1. Mg3 Mn1 O4 (space group Pmmm), +1.6% biaxial strain in the (010) plane, other dimensions held: HSE06 largest atomic spin magnetic moment 4.357 μ_B
2. Al1 Ga3 N3 P1 (space group Pm): r2SCAN (remark: doubtful: the gap is so narrow that the bands may be inverted) mh* (harmonic average over directions) 0.357 m0
3. hexagonal WC (space group P-6m2), -1.5% biaxial strain in the (11-20) plane: r2SCAN lattice constant a 2.886 Å, unit-cell edge length c 2.794 Å, density 15.94 g/cc, mean nearest-neighbour (NN) spacing 2.174 Å, distance from tungsten to the closest atom in its first coordination shell 2.174 Å, d_max from W to its first coordination shell 2.187 Å; vs lab value: unstrained WC (P-6m2): a = 2.906, c = 2.837 Å (X-ray diffraction), density 15.8 g/cm³ (297 K, approximate)
4. Hf1 Te6 V1 Zr1 (space group Cm), spins alternating (001) planes: rVV10 net spin moment 0.00 μB per atom
5. As2 Ga2 In1 P1 (space group P3m1): r2SCAN density 5.073 g/cc, mean nearest-neighbour (NN) spacing 2.448 Å, lattice constant a 4.059 Å, unit-cell edge length c 19.96 Å, ⟨d⟩ from the In site to its 4 NNs 2.562 Å
6. CH7F5N6O2S (space group P-1): RS-DDH calculated Eg^dir 7.440 eV
7. AgCdSbS4 (space group I-4): PBEsol (remark: without LO-TO splitting) highest optical phonon frequency at Γ 361 1/cm
8. C3 N1 Nb2 V2 (space group R-3m): HSE06 volume per atom 9.8 Å³ per atom